Formula, System, Functional, Remark, ²⁹Si a_iso [MHz], Anisotropic HF interaction constant b for ²⁹Si (defined by A∥ = a + 2b) [MHz]
diamond cubic silicon, "defect pair of Pt at a substitutional site and Sn at a substitutional site (Pt(Si)–Sn(Si)), charge +1, spin 1/2, about Cs symmetry, nucleus: Si with 4 Si at 2.34 to 2.36 Å, 6.14 Å from the atom with the most spin, mean of 2 alike", DD-PBE0 on HSE06 geometries, the isotropic part lacks core polarization, -18.9, -4.99
4H-silicon carbide, "defect pair of vanadium replacing Si and an interstitial F atom, 4H polytype, charge -1, spin 1/2, on the hexagonal site of Si, about Cs symmetry, nucleus: Si with 4 C at 1.84 to 1.89 Å, 3.11 Å from the atom with the most spin, mean of 2 alike", PBEsol on HSE06 geometries, a mean over unlike nuclei or directions; the isotropic part lacks core polarization, -21.8, -0.85